{"compound": "Y2Pt9Al", "space_group": "Cmmm", "method": "r2SCAN", "ε″ (interband, 0.5 eV)": 80, "ε″ (interband, 0.75 eV)": 55, "ε″ (interband, 1 eV)": 46, "ε″ (interband, 1.25 eV)": 41, "ε″ (interband, 1.5 eV)": 28, "ε″ (interband, 2 eV)": 24}
{"compound": "Sn4PtPd2", "space_group": "R-3m, rhombohedral", "method": "r2SCAN", "ε″ (interband, 0.5 eV)": 34, "ε″ (interband, 0.75 eV)": 28, "ε″ (interband, 1 eV)": 37, "ε″ (interband, 1.25 eV)": 28, "ε″ (interband, 1.5 eV)": 20, "ε″ (interband, 2 eV)": 20}
{"compound": "Fe6ScGe6", "space_group": "P6/mmm, hexagonal", "method": "r2SCAN", "ε″ (interband, 3 eV)": 17, "ε″ (interband, 5 eV)": 13}
{"compound": "PbTl2Pt3Ca3", "space_group": "Amm2, orthorhombic", "method": "r2SCAN", "ε″ (interband, 0.5 eV)": 51, "ε″ (interband, 0.75 eV)": 48, "ε″ (interband, 1 eV)": 40, "ε″ (interband, 1.25 eV)": 25, "ε″ (interband, 1.5 eV)": 21, "ε″ (interband, 2 eV)": 20}
{"compound": "Sc2Co", "space_group": "I4/mcm", "method": "r2SCAN", "ε″ (interband, 0.5 eV)": 65, "ε″ (interband, 0.75 eV)": 41, "ε″ (interband, 1 eV)": 31, "ε″ (interband, 1.25 eV)": 28, "ε″ (interband, 1.5 eV)": 24, "ε″ (interband, 2 eV)": 21}
{"compound": "AlGa3Ir2Ca2", "space_group": "Cm, monoclinic", "method": "r2SCAN", "ε″ (interband, 3 eV)": 8.9, "ε″ (interband, 5 eV)": 4.9}
{"compound": "Pt9Ti2Ge", "space_group": "P4/mmm, tetragonal", "method": "r2SCAN", "ε″ (interband, 3 eV)": 29, "ε″ (interband, 5 eV)": 8.0}
{"compound": "GaZr10Sb6", "space_group": "P-31m, trigonal", "method": "r2SCAN", "ε″ (interband, 3 eV)": 13, "ε″ (interband, 5 eV)": 11}
{"compound": "AuNi2Ca2", "space_group": "Immm, orthorhombic", "method": "r2SCAN", "ε″ (interband, 3 eV)": 9.2, "ε″ (interband, 5 eV)": 3.6}
{"compound": "SnRh2SrSb", "space_group": "P4/nmm, tetragonal", "method": "r2SCAN", "ε″ (interband, 3 eV)": 7.4, "ε″ (interband, 5 eV)": 6.9}
{"compound": "CuNiScY", "space_group": "F-43m, cubic", "method": "r2SCAN", "ε″ (interband, 0.5 eV)": 51, "ε″ (interband, 0.75 eV)": 22, "ε″ (interband, 1 eV)": 15, "ε″ (interband, 1.25 eV)": 8.6, "ε″ (interband, 1.5 eV)": 6.7, "ε″ (interband, 2 eV)": 10}
{"compound": "ZrTa4Nb", "space_group": "P-3m1", "method": "r2SCAN", "ε″ (interband, 0.5 eV)": 89, "ε″ (interband, 0.75 eV)": 25, "ε″ (interband, 1 eV)": 16, "ε″ (interband, 1.25 eV)": 13, "ε″ (interband, 1.5 eV)": 10, "ε″ (interband, 2 eV)": 6.1}
{"compound": "ZrTaCr4", "space_group": "F-43m", "method": "r2SCAN", "ε″ (interband, 0.5 eV)": 16, "ε″ (interband, 0.75 eV)": 25, "ε″ (interband, 1 eV)": 31, "ε″ (interband, 1.25 eV)": 35, "ε″ (interband, 1.5 eV)": 44, "ε″ (interband, 2 eV)": 47}
{"compound": "HfMgSb", "space_group": "P4/nmm, tetragonal", "method": "r2SCAN", "ε″ (interband, 0.5 eV)": 2.4, "ε″ (interband, 0.75 eV)": 3.2, "ε″ (interband, 1 eV)": 3.3, "ε″ (interband, 1.25 eV)": 3.8, "ε″ (interband, 1.5 eV)": 6.0, "ε″ (interband, 2 eV)": 15}
{"compound": "NbPd4Al5", "space_group": "P4/mmm", "method": "r2SCAN", "ε″ (interband, 3 eV)": 7.9, "ε″ (interband, 5 eV)": 6.1}
{"compound": "CoB", "space_group": "Pnma, orthorhombic", "method": "r2SCAN", "ε″ (interband, 0.5 eV)": 23, "ε″ (interband, 0.75 eV)": 29, "ε″ (interband, 1 eV)": 50, "ε″ (interband, 1.25 eV)": 53, "ε″ (interband, 1.5 eV)": 47, "ε″ (interband, 2 eV)": 27}